B-ditantalum pentoxide, Mo_Ta defect by hybrid DFT (HSE06) (remark: not converged with the cell's size; less sure for a partly filled d or f shell; a charge may not be stable; the host's gap is unsure) => transition level above valence band (-2/-3) 4.70 eV, transition level below conduction band (-2/-3) 0.06 eV
α-aluminum(III) oxide (R-3c), C_i defect, total magnetization (μB): 0 for q = +4, 1 for q = +3, metastable minimum for q = +3 by HISS (remark: the same atoms are lower as another defect; an unsure charge correction; this method missed its lab check) => transition level above valence band (+4/+3) 6.65 eV, transition level below conduction band (+4/+3) 2.79 eV
ordered PbZr0.5Ti0.5O3 (R3m), Zn_Pb defect, substitutional site 3a, coordination number 9 with O ligands, mean bond length at the site 2.77 Å by r2SCAN with HSE06 band edges + a polaron self-interaction correction (remark: may be too deep; the host's gap is unsure; the carriers probably lie mostly on the host's atoms) => transition level above valence band (+1/0) 0.50 eV, transition level below conduction band (+1/0) 3.38 eV
ZrO2 (P42/nmc), Ru on Zr's site by r2SCAN with HSE06 band edges (remark: less sure for a partly filled d or f shell; the host's gap may be too narrow) => transition level above valence band (+4/+2) 1.33 eV, transition level below conduction band (+4/+2) 4.38 eV, transition level above valence band (+2/+1) 1.52 eV, transition level below conduction band (+2/+1) 4.19 eV, transition level above valence band (+1/0) 2.58 eV, transition level below conduction band (+1/0) 3.13 eV